Simulation summary

## SiMe3Cl adsorbed on amorphous Al2O3 with 7.2 F per nm², coverage 0.90 per nm², intact
r2SCAN+rVV10 results
remark: not checked against measurements; one small patch, and a learned potential made the glass; the surface is metastable, as it has a lower form
adsorption energy (negative if bound): -1.01 eV

## (101)-oriented α-cristobalite SiO2 with a single-silanol surface concentration of 4.9 × 10¹⁴ cm⁻², O atom (in C5H7HfO2; bonded to H and Hf; accepting an H bond from O, donating an H bond to O; one of 2 alike) of the adsorbed product of the step O-Hf(C5H5)(NMe2)(OH)* + H2O → O-Hf(C5H5)(OH)2* + HNMe2 (earlier: HfCp(NMe2)3 binds at O-H and loses NMe2 as HNMe2, then H2O replaces the grafted group's NMe2 with OH, releasing HNMe2), areal coverage of 0.61 per square nanometer
r2SCAN ΔSCF on r2SCAN+rVV10 geometries results
remark: its lab check passed, but had no case like this; the product may have lower forms
BE(O 1s) relative to E_vac of the surface prior to adsorption (single-line experimental calibration): 537.36 eV
O 1s CLS relative to the substrate component: -0.61 eV
initial-state contribution to the O 1s core-level shift relative to the substrate peak: -0.40 eV
relaxation contribution to the O 1s chemical shift with respect to the substrate peak: -0.21 eV

## gas-phase oxidative addition MoCp(CO)(NO) + HCl → MoHCpCl(CO)(NO)
PBE0-D3(BJ)//ωB97X-D3(BJ) (ωB97X-V for some structures) results
remark: the same calculation in ωB97M-V missed its lab check on activation energies
enthalpy of the singlet transition state relative to the separated reactants at 298 K: -67.6 kJ/mol

## Si2N2O (space group Cmc21), N on O's site next to a vacancy of O, charge +1
r²SCAN results
remark: such values missed their lab check
N 1s binding-energy shift from the defect-free crystal in the initial-state approximation (average of 2 atoms 3.8 Å from the defect center): 1.46 eV

## zinc-blende AlP (space group F-43m), Ge on P's site, charge -1, no free-carrier scattering, 1e20 defects/cm³
HSE06 (partly with r2SCAN force constants) + T-matrix and Boltzmann transport results
remark: the same calculation in r2SCAN missed its lab check on dopants that give free carriers
mean phonon-defect scattering rate at 1 THz (mass perturbation only): 0.087 ns⁻¹
mean phonon-defect scattering rate at 1.5 THz (mass perturbation only): 0.54 ns⁻¹
mean phonon-defect scattering rate at 2 THz (mass perturbation only): 2.4 ns⁻¹
mean phonon-defect scattering rate at 3 THz (mass perturbation only): 39 ns⁻¹
mean phonon-defect scattering rate at 4 THz (mass perturbation only): 55 ns⁻¹
mean phonon-defect scattering rate at 6 THz (mass perturbation only): 28 ns⁻¹

## pristine Mo(110), O atom (in C10H14CuO4; bonded to C, and to 2 Mo of the surface; O-C 1.45 Å, O-surface Mo 2.10 to 2.18 Å) of the adsorbed product of the step Cu(acac)2 → Cu(acac)* + acac*, areal coverage of 0.89 per square nanometer
r2SCAN+rVV10 results
remark: the product may have lower forms
vertical distance above the highest heavy atom of the adsorbate-free surface: 1.7 angstrom

## nitrided SiO2 on the polar faces of 4H-SiC, C atom (bonded to 1 O at 1.44 Å and 3 Si at 1.92 to 1.95 Å; 0.7 Å into the 4H-SiC from the interface at the C face (000-1) of 4H-SiC) in a stack
HSE06 ΔSCF results
remark: atoms' shifts narrowly missed their lab check; one small model of the interface
C 1s chemical shift from the average binding energy in the bulk-like region of the 4H-SiC: 2.31 eV

## MoS2-WS2-MoS2 sandwich structure with AbA-CaC-AcA stacking order from bottom to top, stacking notation starts at the bottom, capitals mark anions, common in-plane lattice imposed on the layers
optB86b-vdW results
remark: not checked against measurements
E_VBM − E_vac (top side): -5.474 eV
conduction band minimum relative to the top vacuum level: -4.364 eV

## beta-gallium(III) oxide, N_O–V_Ga complex, charge -1, spin 1/2, on the Ga site with 4 O at a mean 1.84 Å and the O site with 3 Ga at a mean 1.87 Å, about C1 symmetry, nucleus: Ga with 5 O at 1.89 to 2.05 Å, 3.69 Å from the atom with the most spin
HSE results
remark: this charge is never the stable one; the isotropic part lacks core polarization
⁶⁹Ga isotropic hyperfine coupling: 10.6 MHz
⁶⁹Ga anisotropic hyperfine parameter b (A∥ = a + 2b): 1.91 MHz

## gaseous SnMe3Ph⁺, doublet, cation of: trimethyl(phenyl)tin
ωB97X-D3(BJ) results
Hirshfeld spin population on the phenyl ligand: 0.88

## Ir (iridium) (space group Fm-3m), vacancy-mediated Mo diffusion, substitutional on the Ir site, paired with V_Ir
PBEsol on r2SCAN geometries results
remark: the same calculation in r2SCAN missed its lab check on differences between solutes; a lower, disordered structure isn't counted
activation energy for diffusion including vacancy formation, thermal equilibrium vacancies: 4.91 eV
extrinsic diffusion activation energy (fixed vacancy concentration): 3.08 eV

## bare W(110), reaction Mo(MeCp)(CO)2(NO) → O* + C8H7MoNO2* (Mo(MeCp)(CO)2(NO) = dicarbonyl(methylcyclopentadienyl)(nitrosyl)molybdenum) at a full inhibitor layer of aniline (bound by aniline → C6H6N* + ½ H2; 2.0 per nm²), less one molecule per cell,, 1.48 nm² cell
r2SCAN+rVV10 results
d_TS(N–O), reacting atoms: 1.66 angstrom
d_TS(N–W), reacting atoms: 2.10 angstrom
d_TS(O–W), reacting atoms: 3.36 angstrom

## ZrSiO4 glass, reaction Zr-O + H2O → Zr-OH + H-O of one molecule with one Zr-O bond, attack at the Zr of one ZrO7 unit, 2.12 Å bond taken as typical, leaving O shared by 3 Zr at 109° and 132° to this bond
rev-vdW-DF2 on r2SCAN+rVV10 geometries results
remark: barely checked against measurements; a learned potential made the glass; other bonds change too; probably about 0.2 eV too low, to judge by coupled cluster on molecules; the search is unsure in glasses with a metal; includes the molecule's move from another atom, where it may react more easily; the attacked bond doesn't fully break
activation energy relative to the molecule's lowest-energy state next to the bond: 2.18 eV

## 4H-silicon carbide, Cr_Si defect, 4H polytype, charge +1, spin 1/2, on the hexagonal site of Si, about C1 symmetry, nucleus: Si with 4 C at 1.87 to 1.91 Å, 3.1 Å from the atom with the most spin, the lower in isotropic coupling's size of 2 such
PBEsol on HSE06 geometries results
remark: the isotropic part lacks core polarization
A_iso(²⁹Si): -8.45 MHz
²⁹Si anisotropic hyperfine parameter b (with A∥ = a + 2b): -0.98 MHz

## TaN(001)/monoclinic HfO2(001)/TaN(001), O atom (bonded to 2 Hf at 1.91 to 1.94 Å with an angle of 134°; 3.2 Å into the monoclinic HfO2(001) from the electrode's outer plane) in a stack
r²SCAN results
remark: one small model of the interface; the stack has a lower, rebuilt form
Bader charge on O in the ground state: -1.27 e
occupancy gain of the atom carrying the core hole (states within about ±1 eV of E_F): 0.00

## fcc Cu Σ11 (332)[1-10] symmetric tilt grain boundary containing C solute, A = 1.20 nm² per solute
r²SCAN results
remark: this method missed its lab check
min E_seg vs. interstitial solute in bulk Cu (E_seg < 0: segregation favored): -0.93 eV

## β-Si3N4 (space group P63/m), Nb on Si's site
HSE results
remark: this charge state isn't settled
d_min(Nb–N), q = +1: 1.90 angstrom
off-center displacement of Nb (charge state +1): 0.13 angstrom
d_min(Nb–N), q = 0: 1.93 angstrom
off-center displacement of Nb (charge state 0): 0.24 angstrom
d_min(Nb–N), q = -1: 1.96 angstrom
off-center displacement of Nb (charge state -1): 0.36 angstrom

## indium-doped wurtzite Al0.83Sc0.17N (8.33% of cation sites), stress-free, single Al36Sc8In4N48 special quasirandom structure, collective polarization reversal through the hexagonal-BN-like intermediate
r²SCAN results
remark: the same calculation in r2SCAN+rVV10 missed its lab check; real films switch at far lower fields
forward intrinsic coercive field (maximum-slope estimate from the switching path): 25.0 MV/cm
intrinsic coercive field from the maximum slope of the switching path, backward: 24.4 MV/cm

## wurtzite zinc oxide, Li_Zn–H_i complex, charge 0, C3v symmetry, local vibrational mode: the 2nd highest of 5, a bend or wag of H across its bond to O, 2-fold degenerate
PBEsol at r2SCAN's lattice results
harmonic vibrational wavenumber: 678 cm-1

## cyclo[C(CH2CH3)CH2CH2CH2CHCH](ads) on Ru(10-15)
rev-vdW-DF2 results
d(C_ads–Ru_surf), shortest: 2.13 angstrom
length of the longest C-C bond within the adsorbed species: 1.53 angstrom

## wurtzite GaN with Y on 33.3% of the cation sites, (0001) film at -1% biaxial strain, one quasi-random Ga32Y16N48 cell
r2SCAN+rVV10 results
remark: not checked against measurements
stiffened longitudinal acoustic velocity along c: 6.61 km s⁻¹

## TiN(111), with a full layer of O in the places of the next N, and H on one O in three, Cl atom (bonded to Mo, and to Ti of the surface; Cl-Mo 2.61 Å, Cl-surface Ti 2.39 Å) of intact adsorbed MoOCl4, coverage 1.08 per nm²
RPBE ΔSCF on r2SCAN+rVV10 geometries results
remark: not checked against measurements; an idealized termination; a bond of the surface opens
Cl 2p3/2 XPS chemical shift referenced to Cl bonded to Mo in the free MoOCl4 molecule after addition of the adsorbate-free surface's work function: -3.81 eV

## Cl on Se's site beside Cl on Se's site in the same plane in free-standing monolayer 2H-WSe2
r2SCAN+rVV10 with spin–orbit coupling results
remark: such values missed their lab check
charge-state transition level (-/0) referenced to the VBM: 1.37 eV
charge-state transition level (-/0) under the CBM: 0.05 eV
(0/-1) transition level referenced to vacuum: -3.72 eV

## reaction ScOBr(g) + e⁻ → ScBr⁺(g) + O(g) + 2e⁻
PBE0-D3(BJ)//ωB97X-D3(BJ) results
remark: not checked against measurements
thermochemical reaction threshold ΔE(0 K): 13.41 eV